First-principles data

Within r2SCAN+rVV10, C$_{15}$H$_{20}$Cl$_{2}$SiZr [P$\bar{1}$, No. 2] is found to have a hole effective mass along [1$\bar{1}$0] of 10 m_0. Within r2SCAN meta-GGA, Yb(SeO3)Cl [Pnma] is found to have a hole effective mass along the a axis of 3.4 m_0, a hole effective mass along the c axis of 4.6 m_0 and a hole effective mass along the b axis of 9.4 m_0. Within r2SCAN meta-GGA, Ca2(O2)F2 [C2/m] is found to have a hole effective mass along the a axis of 4.0 m_0 and a hole effective mass along the b axis of 12 m_0. PaOS [P4/nmm] was studied in r2SCAN meta-GGA, where its m$_{h}$* (ab plane) equals 3.3 m_0 and its hole effective mass along the c axis equals 8.4 m_0. Within r2SCAN meta-GGA, RbBaPO$_{4}$ [Pnma, No. 62] is found to have a hole effective mass along the a axis of 6.1 m_0, a hole effective mass along the c axis of 7.1 m_0 and a hole effective mass along the b axis of 7.8 m_0. CsRbZnF$_{5}$ [Pmmm, No. 47] was studied in r2SCAN meta-GGA, where its hole effective mass along the a axis equals 0.84 m_0 and its hole effective mass along the b axis equals 20 m_0. Rb2CuCl3 [Pnma] was studied in r2SCAN+rVV10, where its hole effective mass along the b axis equals 2.7 m_0 and its hole effective mass along the c axis equals 46 m_0. Mg(XeF$_{2}$)$_{2}$(AsF$_{6}$)$_{2}$ [Pbam, No. 55] was studied in r2SCAN+rVV10, where its hole effective mass along the a axis equals 2.5 m_0 and its hole effective mass along the c axis equals 34 m_0. Li$_{7}$OsO$_{6}$ [P1, No. 1] was studied in r2SCAN meta-GGA, where its hole effective mass at 3 degrees from the crystallographic c direction equals 6.6 m_0, its hole effective mass at 10° from the normal to the ac plane equals 11 m_0 and its hole eff. mass (23° from bc-plane normal) equals 19 m_0. Within r2SCAN meta-GGA, Ag$_{2}$Cr$_{3}$NbS$_{8}$ [C2, No. 5] is found to have an effective mass of holes in a direction inclined at 2° to [10$\bar{1}$] of 0.36 m_0, an effective hole mass along a direction tilted 22° from the normal to the a–b plane of 0.56 m_0 and a hole effective mass along the b axis of 1.7 m_0. Cs$_{3}$Sr$_{2}$PbBr$_{9}$ [P$\bar{3}$m1, No. 164] was studied in r2SCAN+rVV10, where its m$_{h}$* (ab plane) equals 4.2 m_0 and its hole effective mass along the c axis equals 9.3 m_0. Within r2SCAN+rVV10, C12H14BiBr5N2 [P21/c] is found to have a hole effective mass along the a axis of 0.42 m_0, a hole effective mass along the b axis of 3.5 m_0 and an out-of-plane hole effective mass (⊥ ab) of 9.3 m_0. Tl$_{2}$Zr$_{3}$OF$_{12}$ [R$\bar{3}$m, No. 166] was studied in r2SCAN meta-GGA, where its m$_{h}$* (ab plane) equals 2.6 m_0. BaHgMnBr4 [P21/m] was studied in r2SCAN+U+rVV10, where its hole effective mass along the c axis equals 2.0 m_0, its hole effective mass along the b axis equals 3.4 m_0 and its m$_{h}$* (⊥ bc plane) equals 25 m_0. Within r2SCAN meta-GGA, Sr2AlPaO6 [P21/c] is found to have a hole effective mass at 12° from the a axis of 9.4 m_0, a hole effective mass along the b axis of 9.9 m_0 and an effective hole mass along a direction tilted 12° from the normal to the a–b plane of 12 m_0. Within r2SCAN+rVV10, C$_{15}$H$_{13}$NO [Cc, No. 9] is found to have a hole effective mass along the b axis of 2.0 m_0 and a hole effective mass along the a axis of 2.9 m_0.